CsKTeI4 [P-1] was studied in HSE06, where its calculated band gap equals 2.29 eV. Within r²SCAN, K3VO4 [P213] is found to have a density of 2.73 g/cm³, an energy above competing phases of 17 meV/atom and a cohesive energy of 4.68 eV/atom. monoclinic Ag2Ni2TiO5 [Pm, #6] was studied in r2SCAN+U, where its lead of parallel spins over the best other order equals -11 meV per magnetic atom. Within r²SCAN, Na2CoH5 [P4/mmm] is found to have an electronic permittivity by r2SCAN of 3.33. Within HSE06, AgPb2BS4 [I-42m] is found to have a calculated least direct gap of 0.46 eV. Within r2SCAN+rVV10, AgIn2Te3I [Cm] is found to have a net moment of 0.00 μB/atom. Within HSE06, trigonal KLu(SO4)2 [P-3m1, #164] is found to have a calculated band gap of 7.33 eV. Experimentally, RhSb3 (Im-3) has a density of 7.9 g/cm³ (skutterudite, 298 K, X-ray density). Within r²SCAN, cubic RhSb3 [Im-3, #204] is found to have a density of 7.71 g/cm³, an energy above competing phases of -65 meV/atom and a cohesive energy of 3.71 eV/atom. Within r2SCAN+U+rVV10 fit to orders, Monte Carlo, orthorhombic VF3 [Imma, #74] is found to have a Néel temperature by the fit to orders of 87 K. trigonal MgCo2O3 [P-3m1, #164] was studied in r2SCAN+U, where its lead of parallel spins with both orders on one structure equals -37.3 meV per magnetic atom, its change of the lead of parallel spins for each 1% more volume equals 1.26 meV per magnetic atom, its excess volume of parallel spins over the opposed order equals 0.38 %, its size of the moments with parallel spins over that in the opposed order equals 1.01, its share of the antiparallel order's lead that 1% more volume takes away equals 3.4 % and its lead of the antiparallel order, with both orders on one structure equals 37 meV per magnetic atom. Within HSE06, tetragonal TlSb4F13 [I-4, #82] is found to have a calculated least direct gap of 6.30 eV. TiRh3H [Pm-3m] was studied in r²SCAN, where its density equals 10.22 g/cm³, its cohesive energy equals 5.24 eV/atom and its states at Fermi level equals 0.397 per eV per atom.